When a sheet of Sn2PtS3Se3 [Cm] (1 layer) is calculated with rVV10, the computed minimum direct band gap is 1.086 eV. When a (11-20)-oriented Sn2CGe surface [R3m] (7.8 Å film) is calculated with DFT (PBE), the computed minimum direct band gap is 0.337 eV. When ordered Mg0.75Zn0.25O [R-3m] is calculated with DFT-LDA, the computed minimum direct band gap is 3.131 eV. We ran HSE06@PBE on a sheet of ordered InSe0.5S0.5 [P3m1] (2 layers) and found that its computed minimum direct band gap is 1.854 eV. When bulk MgSe (zinc blende, F-43m) is measured, the band gap is 4.05 eV (300 K). When a (110)-oriented zinc-blende MgSe surface [F-43m] (8.4 Å film) is calculated with PBEsol+D3, the computed minimum direct band gap is 2.749 eV. Measurements on bulk AlSb (cubic) find a smallest direct gap of 2.3 eV (4.2 K, at the Γ point). We ran PBE0@PBE on a (11-20)-oriented wurtzite AlSb surface (10.9 Å film) and found that its computed minimum direct band gap is 2.510 eV. We ran HSE06 hybrid DFT on a (11-20)-oriented BaSrCuO2Br surface [R3m] (6.1 Å film) and found that its computed minimum direct band gap is 2.679 eV. Experimentally, InSe (layered) has a smallest direct gap of 1.42 eV (optical). We ran r2SCAN+D3(BJ) on InSe [Pnnm] and found that its computed minimum direct band gap is 1.619 eV. As measured, bulk CuAlS2 (I-42d) has a band gap of 3.45 eV. When a (110)-oriented chalcopyrite CuAlS2 surface (5.7 Å film) is calculated with DFT-LDA, the computed minimum direct band gap is 1.335 eV. We ran HSE06@PBE on the (11-20) surface of MgZn2Te3 [P3m1] (8.7 Å film) and found that its computed minimum direct band gap is 2.796 eV. In the lab, bulk ZnSnP2 (chalcopyrite, I-42d) shows a band gap of 1.6 eV (direct, approximate value). We ran PBE0@PBE on a (110)-oriented chalcopyrite ZnSnP2 surface (8.0 Å film) and found that its computed minimum direct band gap is 2.454 eV. We ran HSEsol on SnSi3 [P3m1] and found that its computed minimum direct band gap is 0.648 eV.